DFT results

Within HSE06, Ca3MgTe4O16 [C2] is found to have a calculated bandgap energy of 3.6 eV.